{"compound": "rutile SnO2", "space_group": "P42/mnm", "system": "interstitial Au, in the lowest form on its migration path", "method": "r²SCAN", "remark": "not checked against measurements", "relaxation volume (charge +3, Fermi level at the valence band top) [Å³]": 17.1, "relaxation volume (charge +3, Fermi level at the conduction band bottom) [Å³]": 42.8}
{"compound": "alpha-gallium mononitride", "system": "O–Mn complex (O_N–Mn_Ga), charge-state-specific ground-state geometry", "method": "HSE", "remark": "the pair may not be bound; not checked against measurements", "relaxation volume (charge +2, Fermi level at the valence band top) [Å³]": 1.7, "relaxation volume (charge +2, Fermi level at the conduction band bottom) [Å³]": 13.9, "slope of the formation energy with tensile biaxial strain in the (001) plane (charge +2, Fermi level at the valence band top) [meV/%]": -118, "slope of the formation energy with tensile strain under uniaxial stress along [100] (charge +2, Fermi level at the valence band top, minimum over orientations) [meV/%]": -58, "slope of the formation energy with tensile strain under uniaxial stress along [100] (charge +2, Fermi level at the valence band top, maximum over orientations) [meV/%]": -3}
{"compound": "Ni2Si (dinickel silicide)", "space_group": "Pnma", "system": "B_i diffusion, highest-energy TS for 3D migration, B coordination: 5 Ni + 2 Si", "method": "r²SCAN", "remark": "rough, from a coarse k-mesh", "relaxation volume [Å³]": 11.9}
{"compound": "B4 zinc monoxide", "system": "S–Na complex (S_O–Na_Zn), charge-state-specific ground-state geometry", "method": "HSE", "remark": "not checked against measurements", "relaxation volume (charge +1, Fermi level at the valence band top) [Å³]": 18.9, "relaxation volume (charge +1, Fermi level at the conduction band bottom) [Å³]": 21.5, "slope of the formation energy with tensile biaxial strain in the (001) plane (charge +1, Fermi level at the valence band top) [meV/%]": -144, "slope of the formation energy with tensile strain under uniaxial stress along [100] (charge +1, Fermi level at the valence band top, minimum over orientations) [meV/%]": -88, "slope of the formation energy with tensile strain under uniaxial stress along [100] (charge +1, Fermi level at the valence band top, maximum over orientations) [meV/%]": 28}